Computed values

## SrRu2GeAs (space group I4mm), Cu_{Ru} defect, substituted fraction x = 1/10
r2SCAN results
density of states within about 0.4 eV of the Fermi level: 0.395 states/eV per atom

## ZrTaNb4N6 (space group P3m1), V_{Nb}[0] defect (site 3 of 4), supercell of 48 atoms
r2SCAN results
mean outward shift of the defect site's first shell of neighbours: 0.051 Å
largest shift of a host atom: 0.082 Å